clean TiN(100) surface, reaction MoCl5 → MoCl4* + Cl* at a full inhibitor layer of benzoic acid (bound by PhCOOH → C7H5O2* + ½ H2; 5.6 per nm²), less one molecule per cell,, 1.78 nm² cell
functional: r²SCAN+rVV10
remark: not checked against measurements
reaction energy to the adsorbed products, relative to the separated reactants: -1.99 eV

a-SiO₂ (4.1 OH nm⁻²) bearing O-Ru(cymene)(chd·H)* from O-H* + Ru(cymene)(chd) → O-Ru(cymene)(chd·H)*, reaction Ru(cymene)(chd·H)* + H2 → RuH(cymene)* + chd·H2, 1.45 nm² cell, gas at 10 Pa
functional: transition-state theory on HSE06-D3(BJ)//r²SCAN+rVV10
remark: not checked against measurements; a higher saddle may lie on the way; a lower path may exist; a structure isn't fully relaxed; one patch of a glass that a learned potential made; the precursor's own reaction is doubtful; the slab has a lower form; with estimated vibrations
log10(r_net / s⁻¹) per site at 150 °C, competing reactions neglected: -11.4
log10(r_net / s⁻¹) per site at 250 °C, competing reactions neglected: -8.7
log10(r_net / s⁻¹) per site at 350 °C, competing reactions neglected: -6.9
log10(r_net / s⁻¹) per site at 450 °C, competing reactions neglected: -5.5